Calculated properties

Q: What does BEEF-vdW on rev-vdW-DF2 geometries give for an ordered monolayer of the sulfonic acid C6H6O3S (R-SO3H → RSO3* + ½ H2, R = phenyl) on bare Ta(110) surface (3.72 molecules per nm², 2 per cell) (remark: not checked against measurements)?
A: The work function of the bare surface is 5.02 eV.

Q: What does r2SCAN+rVV10 on rev-vdW-DF2 geometries give for an ordered monolayer of the thiol C18H38S (R-SH → RS* + H*, R = octadecyl, H* on a surface anion) on bare RuO2(110) (2.55 molecules per nm², 1 per cell) (remark: not checked against measurements; r2SCAN+rVV10's magnetism here may be an artefact)?
A: The work function of the bare surface is 5.60 eV.